Calculated properties

According to r2SCAN+rVV10, BiHfSe (C2/m, monoclinic) has a free-carrier plasma energy without interband screening of 3.76 eV, a lowest unscreened intraband plasma energy over electric-field directions of 1.89 eV, a lowest plasmon frequency of 18.18 eV, a quasi-static Q_LSPR (−ε1/ε2) at 633 nm of 0.07, a solar absorptance of an opaque sample of 47 % and a fraction of daylight transmitted by a 10-nm-thick film of 34 %.
According to r2SCAN+rVV10, CaScBi₂ (R3̄m, rhombohedral) has a free-carrier plasma energy without interband screening of 3.39 eV, a lowest unscreened intraband plasma energy over electric-field directions of 2.61 eV, a lowest plasmon frequency of 14.17 eV, a solar absorptance of an opaque sample of 58 %, a fraction of daylight transmitted by a 10-nm-thick film of 46 % and a spectral width of the hyperbolic regime of 0.00 eV.
At the DFT-r2SCAN level, ScRh₂In (Fm3̄m, cubic) shows a free-carrier plasma energy without interband screening of 3.16 eV, a lowest plasmon frequency of 13.30 eV, a quasi-static Q_LSPR (−ε1/ε2) at 633 nm of 0.29, a solar absorptance of an opaque sample of 45 %, a fraction of daylight transmitted by a 10-nm-thick film of 35 % and an average interband ε₂ between 800 and 2500 nm of 38.
At the DFT-r2SCAN level, VPdAu (I4mm, tetragonal) shows a free-carrier plasma energy without interband screening of 2.95 eV, a lowest unscreened intraband plasma energy over electric-field directions of 2.85 eV, a solar absorptance of an opaque sample of 38 %, a fraction of daylight transmitted by a 10-nm-thick film of 21 %, a spectral width of the hyperbolic regime of 0.00 eV and an average interband ε₂ between 800 and 2500 nm of 52.
At the DFT-r2SCAN level, ZrPt₂Cu (Pmmn, orthorhombic) shows a free-carrier plasma energy without interband screening of 4.95 eV, a lowest unscreened intraband plasma energy over electric-field directions of 3.47 eV, a lowest plasmon frequency of 13.43 eV, a solar absorptance of an opaque sample of 44 %, a fraction of daylight transmitted by a 10-nm-thick film of 19 % and a spectral width of the hyperbolic regime of 0.00 eV.
According to DFT-r2SCAN, Fe₂PtAu (Pmmm, orthorhombic) has a free-carrier plasma energy without interband screening of 6.35 eV, a lowest unscreened intraband plasma energy over electric-field directions of 5.87 eV, a quasi-static Q_LSPR (−ε1/ε2) at 633 nm of 0.27, a solar absorptance of an opaque sample of 36 %, a fraction of daylight transmitted by a 10-nm-thick film of 22 % and a spectral width of the hyperbolic regime of 0.00 eV.
At the DFT-r2SCAN level, Nb4InC2O (P-6m2) shows a free-carrier plasma energy without interband screening of 4.66 eV, a lowest unscreened intraband plasma energy over electric-field directions of 2.08 eV, a lowest plasmon frequency of 17.52 eV, a quasi-static Q_LSPR (−ε1/ε2) at 633 nm of 0.00, a solar absorptance of an opaque sample of 42 % and a fraction of daylight transmitted by a 10-nm-thick film of 28 %.
At the DFT-r2SCAN level, Nb₈Ir (I4/mmm, tetragonal) shows a free-carrier plasma energy without interband screening of 5.73 eV, a lowest unscreened intraband plasma energy over electric-field directions of 5.11 eV, a lowest plasmon frequency of 11.24 eV, a quasi-static Q_LSPR (−ε1/ε2) at 633 nm of 0.39, a solar absorptance of an opaque sample of 31 % and a fraction of daylight transmitted by a 10-nm-thick film of 16 %.
At the DFT-r2SCAN level, SrCa₂Mg₃ (P4/mmm, tetragonal) shows a free-carrier plasma energy without interband screening of 5.14 eV, a lowest unscreened intraband plasma energy over electric-field directions of 4.96 eV, a lowest plasmon frequency of 9.48 eV, a quasi-static Q_LSPR (−ε1/ε2) at 633 nm of 0.53, a solar absorptance of an opaque sample of 32 % and a fraction of daylight transmitted by a 10-nm-thick film of 39 %.
According to DFT-r2SCAN, full-Heusler Ni₂MnAl has a free-carrier plasma energy without interband screening of 6.85 eV, a lowest plasmon frequency of 16.23 eV, a solar absorptance of an opaque sample of 40 %, a fraction of daylight transmitted by a 10-nm-thick film of 34 % and an average interband ε₂ between 800 and 2500 nm of 6.8.
According to DFT-r2SCAN, La₂IrCu₃Ga₄ (P4̄m2, tetragonal) has a free-carrier plasma energy without interband screening of 3.98 eV, a lowest unscreened intraband plasma energy over electric-field directions of 2.64 eV, a lowest plasmon frequency of 13.52 eV, a quasi-static Q_LSPR (−ε1/ε2) at 633 nm of 0.47, a solar absorptance of an opaque sample of 36 % and a fraction of daylight transmitted by a 10-nm-thick film of 30 %.
According to DFT-r2SCAN, TbRhGe (Pnma, orthorhombic) has a free-carrier plasma energy without interband screening of 3.08 eV, a lowest unscreened intraband plasma energy over electric-field directions of 2.69 eV, a lowest plasmon frequency of 16.11 eV, a solar absorptance of an opaque sample of 50 %, a fraction of daylight transmitted by a 10-nm-thick film of 29 % and a spectral width of the hyperbolic regime of 0.00 eV.
At the DFT-r2SCAN level, BaMg₂Ga (Cmcm, orthorhombic) shows a free-carrier plasma energy without interband screening of 3.15 eV, a lowest unscreened intraband plasma energy over electric-field directions of 2.85 eV, a lowest plasmon frequency of 9.92 eV, a quasi-static Q_LSPR (−ε1/ε2) at 633 nm of 0.14, a solar absorptance of an opaque sample of 43 % and a fraction of daylight transmitted by a 10-nm-thick film of 22 %.
At the DFT-r2SCAN level, LaCo₃Ni₂ (P6/mmm, hexagonal) shows a free-carrier plasma energy without interband screening of 4.31 eV, a lowest plasmon frequency of 9.16 eV, a quasi-static Q_LSPR (−ε1/ε2) at 633 nm of 0.18, a solar absorptance of an opaque sample of 39 %, a fraction of daylight transmitted by a 10-nm-thick film of 23 % and a spectral width of the hyperbolic regime of 0.00 eV.
According to DFT-r2SCAN, Y2Pt4CuP3 (P-4m2) has a free-carrier plasma energy without interband screening of 3.86 eV, a lowest unscreened intraband plasma energy over electric-field directions of 2.61 eV, a lowest plasmon frequency of 18.35 eV, a solar absorptance of an opaque sample of 49 %, a fraction of daylight transmitted by a 10-nm-thick film of 32 % and a spectral width of the hyperbolic regime of 0.00 eV.
According to DFT-r2SCAN, W₅Mn (Cmmm, orthorhombic) has a free-carrier plasma energy without interband screening of 5.27 eV, a lowest unscreened intraband plasma energy over electric-field directions of 4.80 eV, a quasi-static Q_LSPR (−ε1/ε2) at 633 nm of 0.16, a solar absorptance of an opaque sample of 36 %, a fraction of daylight transmitted by a 10-nm-thick film of 18 % and a spectral width of the hyperbolic regime of 0.00 eV.
At the DFT-r2SCAN level, La₂NiAl₇ (I4₁md, tetragonal) shows a free-carrier plasma energy without interband screening of 3.16 eV, a lowest unscreened intraband plasma energy over electric-field directions of 2.72 eV, a lowest plasmon frequency of 13.73 eV, a quasi-static Q_LSPR (−ε1/ε2) at 633 nm of 0.11, a solar absorptance of an opaque sample of 39 % and a fraction of daylight transmitted by a 10-nm-thick film of 20 %.
According to r2SCAN+rVV10, BaPdAuSb₂ (P2₁/m, monoclinic) has a free-carrier plasma energy without interband screening of 3.83 eV, a lowest unscreened intraband plasma energy over electric-field directions of 2.83 eV, a lowest plasmon frequency of 11.85 eV, a quasi-static Q_LSPR (−ε1/ε2) at 633 nm of 0.01, a solar absorptance of an opaque sample of 44 % and a fraction of daylight transmitted by a 10-nm-thick film of 38 %.
At the DFT-r2SCAN level, La₃Rh₄Ga₄ (I4̄3m, cubic) shows a free-carrier plasma energy without interband screening of 3.11 eV, a lowest plasmon frequency of 12.66 eV, a solar absorptance of an opaque sample of 46 %, a fraction of daylight transmitted by a 10-nm-thick film of 26 % and an average interband ε₂ between 800 and 2500 nm of 31.
At the DFT-r2SCAN level, MgIrPtZn (F4̄3m, cubic) shows a free-carrier plasma energy without interband screening of 6.70 eV, a lowest plasmon frequency of 19.77 eV, a quasi-static Q_LSPR (−ε1/ε2) at 633 nm of 0.41, a solar absorptance of an opaque sample of 35 %, a fraction of daylight transmitted by a 10-nm-thick film of 26 % and an average interband ε₂ between 800 and 2500 nm of 22.
According to DFT-r2SCAN, BaAc₂Tl₃ (P4/mmm, tetragonal) has a free-carrier plasma energy without interband screening of 4.10 eV, a lowest unscreened intraband plasma energy over electric-field directions of 3.31 eV, a lowest plasmon frequency of 9.58 eV, a quasi-static Q_LSPR (−ε1/ε2) at 633 nm of 0.64, a solar absorptance of an opaque sample of 36 % and a fraction of daylight transmitted by a 10-nm-thick film of 28 %.
According to DFT-r2SCAN, LaY₂Ir₉ (R3̄m, rhombohedral) has a free-carrier plasma energy without interband screening of 3.10 eV, a lowest unscreened intraband plasma energy over electric-field directions of 2.99 eV, a lowest plasmon frequency of 14.23 eV, a quasi-static Q_LSPR (−ε1/ε2) at 633 nm of 0.31, a solar absorptance of an opaque sample of 34 % and a fraction of daylight transmitted by a 10-nm-thick film of 15 %.
According to r2SCAN+rVV10, ordered La₃PSe₁.₅S₀.₅ (C2/m, monoclinic) has a free-carrier plasma energy without interband screening of 3.75 eV, a lowest unscreened intraband plasma energy over electric-field directions of 3.37 eV, a lowest plasmon frequency of 1.74 eV, an optical transparency window width ΔE above the plasmon of 0.07 eV, a solar absorptance of an opaque sample of 53 % and a fraction of daylight transmitted by a 10-nm-thick film of 79 %.
At the DFT-r2SCAN level, NaPtIn₅ (P4/mmm, tetragonal) shows a free-carrier plasma energy without interband screening of 6.15 eV, a lowest plasmon frequency of 11.88 eV, a quasi-static Q_LSPR (−ε1/ε2) at 633 nm of 0.88, a solar absorptance of an opaque sample of 25 %, a fraction of daylight transmitted by a 10-nm-thick film of 19 % and a spectral width of the hyperbolic regime of 0.00 eV.
According to DFT-r2SCAN, Ga₂Al₂Sn (P4/mbm, tetragonal) has a free-carrier plasma energy without interband screening of 9.28 eV, a lowest unscreened intraband plasma energy over electric-field directions of 8.35 eV, a lowest plasmon frequency of 14.29 eV, a quasi-static Q_LSPR (−ε1/ε2) at 633 nm of 2.8, a solar absorptance of an opaque sample of 9 % and a fraction of daylight transmitted by a 10-nm-thick film of 9 %.
At the DFT-r2SCAN level, AlB2-type HfB₂ shows a free-carrier plasma energy without interband screening of 4.82 eV, a lowest unscreened intraband plasma energy over electric-field directions of 4.67 eV, a lowest plasmon frequency of 22.09 eV, a solar absorptance of an opaque sample of 45 %, a fraction of daylight transmitted by a 10-nm-thick film of 22 % and a spectral width of the hyperbolic regime of 0.00 eV.
At the DFT-r2SCAN level, Ta₂NbW₅ (I4/mmm, tetragonal) shows a free-carrier plasma energy without interband screening of 7.06 eV, a lowest unscreened intraband plasma energy over electric-field directions of 6.62 eV, a quasi-static Q_LSPR (−ε1/ε2) at 633 nm of 0.27, a solar absorptance of an opaque sample of 36 %, a fraction of daylight transmitted by a 10-nm-thick film of 24 % and a spectral width of the hyperbolic regime of 0.00 eV.
According to r2SCAN+rVV10, SrLa₄Se₅ (I4/mmm, tetragonal) has a free-carrier plasma energy without interband screening of 4.37 eV, a lowest unscreened intraband plasma energy over electric-field directions of 3.30 eV, a lowest plasmon frequency of 11.39 eV, a solar absorptance of an opaque sample of 49 %, a fraction of daylight transmitted by a 10-nm-thick film of 73 % and a spectral width of the hyperbolic regime of 0.00 eV.
At the DFT-r2SCAN level, PdAu₈In₂ (C2/m, monoclinic) shows a free-carrier plasma energy without interband screening of 7.11 eV, a lowest unscreened intraband plasma energy over electric-field directions of 6.42 eV, a quasi-static Q_LSPR (−ε1/ε2) at 633 nm of 1.0, a solar absorptance of an opaque sample of 24 %, a fraction of daylight transmitted by a 10-nm-thick film of 33 % and a spectral width of the hyperbolic regime of 0.00 eV.
At the DFT-r2SCAN level, Zr₄AgC₃ (P6₃/mmc, hexagonal) shows a free-carrier plasma energy without interband screening of 2.73 eV, a lowest unscreened intraband plasma energy over electric-field directions of 2.05 eV, a lowest plasmon frequency of 14.62 eV, a solar absorptance of an opaque sample of 48 %, a fraction of daylight transmitted by a 10-nm-thick film of 32 % and a spectral width of the hyperbolic regime of 0.00 eV.
According to DFT-r2SCAN, LaRuRhAs2 (I-4m2) has a free-carrier plasma energy without interband screening of 3.65 eV, a lowest unscreened intraband plasma energy over electric-field directions of 3.45 eV, a lowest plasmon frequency of 15.87 eV, a solar absorptance of an opaque sample of 48 %, a fraction of daylight transmitted by a 10-nm-thick film of 25 % and a spectral width of the hyperbolic regime of 0.00 eV.
At the DFT-r2SCAN level, Ca2Mg3Au2Ga (Cm) shows a free-carrier plasma energy without interband screening of 4.27 eV, a lowest unscreened intraband plasma energy over electric-field directions of 3.40 eV, a lowest plasmon frequency of 10.69 eV, a quasi-static Q_LSPR (−ε1/ε2) at 633 nm of 0.45, a solar absorptance of an opaque sample of 32 % and a fraction of daylight transmitted by a 10-nm-thick film of 28 %.